compound; space group; system; method; remark; result
PtSe2Te2Zr; P3m1; +0.75% axial strain in the [11-20] direction; rVV10; -; lowest optical-branch frequency at the BZ center (negative for an imaginary mode) 27.31 cm⁻¹
cobalt digermanide; Cmce; biaxially strained by -1.5% in the (100) plane; PET-MAD-S 1.6 (machine-learned potential); -; lowest optical-branch frequency at the BZ center (negative for an imaginary mode) 117.0 cm⁻¹
Al3Ti2; C2/m; -; SevenNet-l3i5 (machine-learned potential); doubtful: it relaxed to a cell whose proportions differ from the given one's by over 8%; lowest optical-branch frequency at the BZ center (negative for an imaginary mode) 140.4 cm⁻¹
MnP-type nickel monosilicide; Pnma; -; PET-OMAD-S (machine-learned potential); -; lowest optical-branch frequency at the BZ center (negative for an imaginary mode) 153.4 cm⁻¹
Br2HK; R-3m; in the KHCl2 lattice; SevenNet-0 (machine-learned potential); -; lowest optical-branch frequency at the BZ center (negative for an imaginary mode) 79.01 cm⁻¹
SiP; R-3m; at 1.5 GPa; SevenNet-l3i5+D3(BJ) (machine-learned potential); -; lowest optical-branch frequency at the BZ center (negative for an imaginary mode) 86.19 cm⁻¹
FeHf2Rh; P4/mmm; -; PET-OMat-S (machine-learned potential); -; lowest optical-branch frequency at the BZ center (negative for an imaginary mode) 78.65 cm⁻¹
S2SeSr3; P-3m1; -; DFT-PBEsol; -; "lowest optical-branch frequency at the BZ center (negative for an imaginary mode) 84.62 cm⁻¹; average electronic part of the relative permittivity 5.061; mean coefficient of linear thermal expansion at T = 300 K 13.62 ppm/K; in-plane (⊥ c) coefficient of linear thermal expansion at 300 K 13.67 ppm/K; CTE ∥ c at 300 K 13.53 ppm/K; Grüneisen parameter at 300 K 1.439"